DFT results

When a Zn atom (bonded to 4 O; 2.51 Å from the defect) at interstitial H (charge -1; as H on metal; nearest metals In at 1.8 Å, Zn at 2.0 Å, Zn at 2.4 Å, Zn at 2.5 Å and In at 3.2 Å) in amorphous InGaZnO4 of low density (5.24 g/cm³) is calculated with r2SCAN meta-GGA (remark: not checked against measurements; a learned potential made the glass; usually not the lowest form at this charge; without the cell's charged background, about 0.2 eV higher per unit of positive charge; with the core hole its sign may differ), the Zn 1s binding energy shift without final-state effects, relative to the Zn average in the defect-free film is -0.30 eV and the initial-state zinc 1s core-electron binding energy minus that of the same atom without the defect is -0.17 eV.